Computed values

## LaUO2CN2 in Cm
DFT (r2SCAN) results
conduction-band density-of-states effective mass: 5.4 m0
conduction-band effective DOS at room temperature: 3.1e+20 per cm³
separation between the lowest conduction band and the next one of the same spin: 0.10 eV
effective mass (holes): 19 m0
mdh*: 16 m0
NV (300 K): 1.6e+21 per cm³

## MgRh2CuB in P4/mmm
DFT (r2SCAN) results
Cu–B nearest-neighbor distance: 1.95 angstrom
Rh–B nearest-neighbor distance: 2.04 angstrom
Mg–Rh nearest-neighbor distance: 2.82 angstrom

## IrPtGa2 in P4/mmm
DFT (r2SCAN) results
imaginary part of the dielectric constant due to interband transitions at 3 eV: 12
imaginary part of the dielectric constant due to interband transitions at 5 eV: 6.2

## GaVO4 in Pnc2
r2SCAN shifted to the HSE06 gap results
refractive index along the a axis at 589 nm: 2.67
b-axis refractive index at 589 nm: 2.72
n (E ∥ c, λ = 589 nm): 2.38

## Ta6ErCsCl18 in P-31c
r2SCAN+rVV10 results
chlorine 3p band centre (filled states only, valence band top at zero): -4.84 eV

## Mn5Cu3Cl16 in Cm
r2SCAN+U results
average Bader volume of Cu: 10.8 Å³
average Bader volume of Mn: 11.2 Å³
average Bader volume of Cl: 27.7 Å³

## NiFeO5P in Pnma
r2SCAN+U results
magnetization M: 0.0 Bohr magnetons per atom

## La6TcBr10 in P-1
r2SCAN+rVV10 results
formation energy from the elements: -1.9 eV atom⁻¹